crystal & symmetry & theory & result & experimental value \\
\hline
Al$_{2}$InAs$_{3}$ & Cc & r2SCAN+rVV10 shifted to the HSE06 gap & long-wavelength refractive index 2.99; high-frequency relative permittivity 8.94; refractive index n (λ = 589 nm) 3.44; birefringence Δn at long wavelengths 0.025; 589 nm birefringence 0.044; direct absorption onset at α = 1 μm⁻¹ 2.10 eV & - \\
PbLiRbSe$_{2}$ & C2/m & r2SCAN+rVV10 shifted to the HSE06 gap & long-wavelength refractive index 2.32; high-frequency relative permittivity 5.38; refractive index n (λ = 589 nm) 2.57; birefringence Δn at long wavelengths 0.108; 589 nm birefringence 0.256; direct absorption onset at α = 1 μm⁻¹ 2.22 eV & - \\
RbCsGeO$_{3}$ & C2/m & r2SCAN shifted to the HSE06 gap & long-wavelength refractive index 1.67; high-frequency relative permittivity 2.78; refractive index n (λ = 589 nm) 1.69; birefringence Δn at long wavelengths 0.057; 589 nm birefringence 0.061; Abbe number (ν$_{d}$) 47 & - \\
GaKSi$_{3}$O$_{8}$ feldspar & P$\bar{1}$ & r2SCAN shifted to the HSE06 gap & long-wavelength refractive index 1.53; high-frequency relative permittivity 2.33; refractive index n (λ = 589 nm) 1.54; birefringence Δn at long wavelengths 0.007; 589 nm birefringence 0.008; Abbe number (ν$_{d}$) 77 & GaKSi3O8 (phase not stated): refractive index 1.533 (at 589 nm, least principal value) \\
AgK$_{2}$Rb$_{3}$F$_{6}$ & C2/m & r2SCAN shifted to the HSE06 gap & long-wavelength refractive index 1.47; high-frequency relative permittivity 2.16; refractive index n (λ = 589 nm) 1.48; birefringence Δn at long wavelengths 0.000; 589 nm birefringence 0.000; Abbe number (ν$_{d}$) 77 & - \\
KIO3 & R3c & r2SCAN shifted to the HSE06 gap & long-wavelength refractive index 1.87; high-frequency relative permittivity 3.48; refractive index n (λ = 589 nm) 1.92; birefringence Δn at long wavelengths 0.189; 589 nm birefringence 0.214; Abbe number (ν$_{d}$) 23 & KIO3 (triclinic, P1): refractive index 1.7 (single crystal, at 500 nm, least principal value) \\
MgB$_{2}$H$_{6}$ & P1 & r2SCAN shifted to the HSE06 gap & long-wavelength refractive index 1.46; high-frequency relative permittivity 2.13; refractive index n (λ = 589 nm) 1.48; birefringence Δn at long wavelengths 0.018; 589 nm birefringence 0.019; Abbe number (ν$_{d}$) 38 & - \\
NaZnScCl6 & P-31c & r2SCAN+rVV10 shifted to the HSE06 gap & long-wavelength refractive index 1.79; high-frequency relative permittivity 3.21; refractive index n (λ = 589 nm) 1.82; birefringence Δn at long wavelengths 0.029; 589 nm birefringence 0.033; Abbe number (ν$_{d}$) 34 & - \\
Prussian blue analogue CsMnCrC$_{6}$N$_{6}$ & - & r2SCAN shifted to the HSE06 gap & long-wavelength refractive index 1.60; high-frequency relative permittivity 2.57; refractive index n (λ = 589 nm) 1.63; Abbe number (ν$_{d}$) 31; direct absorption onset at α = 1 μm⁻¹ 4.81 eV; calculated absorption onset relative to the band gap 1.66 eV & - \\
C20H17NO2 & P1 & r2SCAN+rVV10 shifted to the HSE06 gap & long-wavelength refractive index 1.89; high-frequency relative permittivity 3.58; refractive index n (λ = 589 nm) 2.00; birefringence Δn at long wavelengths 0.549; 589 nm birefringence 0.703; Abbe number (ν$_{d}$) 9.3 & - \\
C$_{9}$H$_{12}$Cl$_{2}$N$_{4}$ & P$\bar{1}$ & r2SCAN+rVV10 shifted to the HSE06 gap & long-wavelength refractive index 1.72; high-frequency relative permittivity 2.97; refractive index n (λ = 589 nm) 1.75; birefringence Δn at long wavelengths 0.237; 589 nm birefringence 0.261; Abbe number (ν$_{d}$) 33 & - \\
MgTmTbS$_{4}$ & Imma & r2SCAN shifted to the HSE06 gap & long-wavelength refractive index 2.25; high-frequency relative permittivity 5.06; refractive index n (λ = 589 nm) 2.36; birefringence Δn at long wavelengths 0.002; 589 nm birefringence 0.004; direct absorption onset at α = 1 μm⁻¹ 3.48 eV & - \\
Be$_{2}$I$_{3}$Cl & Cm & r2SCAN+rVV10 shifted to the HSE06 gap & long-wavelength refractive index 1.89; high-frequency relative permittivity 3.59; refractive index n (λ = 589 nm) 1.94; birefringence Δn at long wavelengths 0.078; 589 nm birefringence 0.085; Abbe number (ν$_{d}$) 30 & - \\
RuRb$_{2}$Te$_{3}$O$_{12}$ & R$\bar{3}$m & r2SCAN shifted to the HSE06 gap & long-wavelength refractive index 2.06; high-frequency relative permittivity 4.26; refractive index n (λ = 589 nm) 2.21; birefringence Δn at long wavelengths 0.190; 589 nm birefringence 0.326; direct absorption onset at α = 1 μm⁻¹ 2.30 eV & - \\
CsRb2CrF6 & P-1 & r2SCAN+U shifted to the HSE06 gap & long-wavelength refractive index 1.47; high-frequency relative permittivity 2.15; refractive index n (λ = 589 nm) 1.48; birefringence Δn at long wavelengths 0.002; 589 nm birefringence 0.003; Abbe number (ν$_{d}$) 82 & - \\
HfP2Se6 & R3 & r2SCAN+rVV10 shifted to the HSE06 gap & long-wavelength refractive index 2.75; high-frequency relative permittivity 7.57; refractive index n (λ = 589 nm) 3.11; birefringence Δn at long wavelengths 0.352; 589 nm birefringence 0.473; direct absorption onset at α = 1 μm⁻¹ 2.45 eV & - \\